{"formula": "hydrogen interstitial (H_i) in a-InGaZnO₄ quenched at a rate of 270 K/ps", "case": "mean over samples, Fermi level at the conduction band minimum, against ½H₂", "xc": "r²SCAN", "remark": "a learned potential made the glass; not checked against measurements", "formation energy of the most favorable site in the +1 charge state [eV]": -1.29, "formation energy at the most stable site in charge state -1 (hydride only at charge -1) [eV]": 0.70}